{"formula": "bare TiN(100)", "case": "reaction pyrrole → C4H4N* + H* (by C-H scission, on the surface's metal atoms), 1.16 nm² cell", "xc": "r2SCAN+rVV10", "C–H separation at the saddle point for the bond that breaks [angstrom]": 1.63, "lower bound on ν_imag of the transition state [cm^-1]": 774, "zero-point energy difference between the transition state and the separated reactants [eV]": -0.19}
{"formula": "Rh", "case": "point defect Cr_Rh", "xc": "RPBE", "remark": "the same calculation in PBEsol missed its lab check", "triply degenerate eigenvalue of the elastic dipole tensor (> 0 for dilatation of the crystal) [eV]": -2.2}
{"formula": "hydrogenated amorphous silicon carbide (SiC:H) with 42% H (modelled as Si40C44H60)", "case": "reaction Si-CH3 + HF → Si-F + CH4 of one molecule with one Si-CH3 bond, at one 1.88 Å bond picked as typical, with the attacked Si bonded to 4 C, and the leaving C to 3 H and 1 Si at angles of 106°, 108° and 120° to the bond", "xc": "transition-state theory on r2SCAN+rVV10", "remark": "not checked against measurements; the glass is a bond-switching model; no tunnelling or back reaction", "log10(A/s⁻¹) at 900 °C (ZPE term included in A)": 13.3}
{"formula": "amorphous In-Zn-O with In:Zn = 1:1", "case": "Zn atom (bonded to 5 O; 3.30 Å from the defect) at an O vacancy holding one H (charge +1; as H on metal; the missing O was bonded to 4 In; nearest metals In at 2.1 Å, In at 2.2 Å, In at 2.2 Å, In at 2.4 Å and Zn at 3.5 Å)", "xc": "LAK on r2SCAN geometries", "remark": "such values missed their lab check; a learned potential made the glass", "⁶⁷Zn quadrupole coupling C_Q (eQV_zz/h) [MHz]": -12.2}